[DFT (r2SCAN)] monoclinic In₄Ni₃ [C2/m]: shear modulus = 34 GPa, modulus of elasticity in tension = 90 GPa
[hybrid DFT (HSE06)] orthorhombic Cr₃BO₆ [Pnma]: calculated direct band gap = 4.26 eV
[DFT (r2SCAN)] orthorhombic ZnO₂H₂ [P2₁2₁2₁]: density = 3.15 g/cm^3, energy above the lowest-energy combination of other phases = -1 meV/atom, energy of cohesion = 3.63 eV/atom; vs lab value: density 3.05 g/cm³ (ε)
[hybrid DFT (HSE06)] double perovskite TaLa₂LiO₆: calculated direct band gap = 5.67 eV, calculated E_g^SOC = 5.63 eV, density = 7.19 g/cm^3, energy above the lowest-energy combination of other phases = 9 meV/atom
[DFT-PBEsol] monoclinic SnZnAg₂Te₃Se [Cm], wavelength: 633, thickness: 10: reflectance at 633 nm = 29 %, plasmonic figure of merit −ε′/ε″ at 633 nm = 0.00, CIE 1976 lightness (L*) = 63, a* value = -3, CIE b* = -3, C* value in CIELAB colour space = 4
[r2SCAN+DMFT at 600 K with a fixed double counting, paramagnetic, with an assumed rate for phonons] orthorhombic Fe₁₃Mn₃ [Amm2]: electrical resistivity at 600 K from dynamical mean-field theory = 74 μΩ-cm, DMFT Seebeck coefficient at 600 K = -1.1 μV K⁻¹
[DFT (r2SCAN)] rhombohedral Ni₃TeO₆ [R3]: bulk modulus B = 186 GPa
[DFT (r2SCAN)] monoclinic ordered NiGe₀.₂₅Si₀.₇₅(001) slab [P2₁/m], ISPIN = 1: surface energy = 1.65 J m⁻²
[DFT (r2SCAN)] tetragonal SnZnAg₂S₄ [I4̄]: formation energy = -0.50 eV/atom
[DFT (r2SCAN)] monoclinic Rh₂Bi₅O₁₂(112̄) slab [C2/m] (remark: perhaps lowered by a distortion): surface energy = 0.48 J m⁻²
[an optimally tuned hybrid (PBE-based)] monoclinic GaLa₂N₃ [C2/c]: short-range HFX fraction α_SR (tuned) = 14.8 %, Wannier spread Ω of the orbital used for tuning = 2.71 Å²
[PBE0] orthorhombic BaO₃ [Aea2] (remark: without LO-TO splitting): top zone-centre optical mode = 966 1/cm